Simulation summary

chalcopyrite-type ZnSiP2 (biaxially strained by +0.8% in the (001) plane) was studied in HSE06, where its strain normal to the (001) plane equals -0.752 %. Cd4Fe3Ru in #123 was studied in PET-OMat-S (machine-learned potential) (remark: without LO-TO splitting), where its highest zone-center phonon frequency equals 201 cm-1. Ga3PtCo2 in #123 was studied in PBEsol, where its formation energy equals -0.4 eV/atom. Within r2SCAN, Ta4SnC2Se in P-6m2 (-1.5% uniaxial strain along [1-100]) is found to have a lattice constant a of 3.305 Å, a lattice constant c of 12.75 Å, a density of 12.92 g/cm³, a mean distance to the nearest neighbour of 2.353 Å, a shortest distance from C to its first shell of neighbours of 2.187 Å and a longest distance from C to its first shell of neighbours of 2.205 Å. MnFe4Ni3 in Pmm2 was studied in HSEsol (remark: doubtful: the cell isn't fully relaxed), where its net magnetic moment equals 2.4 μB/atom. Ag4Ni3Co in #160 was studied in MACE-MPA-0 (machine-learned potential), where its shear modulus (Hill average) equals 45.53 GPa, its Young's modulus (Hill average) equals 121.6 GPa, its elastic constant C11 equals 215.8 GPa, its elastic constant C12 equals 105.8 GPa, its elastic constant C13 equals 69.57 GPa and its elastic constant C33 equals 195.2 GPa. Within PBEsol, SnSrS2 in #166 is found to have an energy relative to the Amm2 structure of 40.24 meV/atom, a hole mass (harmonic mean over directions) of 0.331 m_e, a shear modulus (Hill average) of 30.88 GPa, a Young's modulus (Hill average) of 78.48 GPa and a Poisson's ratio (Hill average) of 0.271. Within r2SCAN, SnHgCu4 in #12 is found to have a volume of 15 Å³/atom.